According to DFT (r2SCAN), Si3 Te1 Ti5 [C2/c] has a theoretical density of 5.10 g cm⁻³, an energy relative to competing phases of 27 meV/atom, an atomization energy per atom of 5.20 eV per atom and a total density of states (TDOS) at EF of 0.55 per eV per atom.
According to DFT (r2SCAN), InTh2N3 [P3m1] has an enthalpy of formation of -1.20 eV per atom.
According to r2SCAN+U, Co6 Cu4 Mn2 O16 Pb1 [C2/m] has an enthalpy of formation of -1.25 eV per atom.
At the DFT (r2SCAN) level, CsV4O10 [C2/m] (remark: the magnetic order is undecided) shows a net magnetization of 0.00 μ_B/atom.
At the hybrid DFT (HSE06) level, Mg2NiW2TeO12 [P2/c] shows a computed band gap of 4.53 eV.
According to DFT (r2SCAN), the (111) surface of LiAgCu2I4 [I-42m] has a surface formation energy of 0.16 J/m².
At the r2SCAN+rVV10 level, Bi1 V1 Zr1 [I4/mmm] shows a net magnetization of 0.00 μ_B/atom.
According to DFT (r2SCAN), B13 Be2 Y1 [C2/m] has a theoretical density of 3.22 g cm⁻³, an energy relative to competing phases of 145 meV/atom, an atomization energy per atom of 5.89 eV per atom and a total density of states (TDOS) at EF of 0.06 per eV per atom.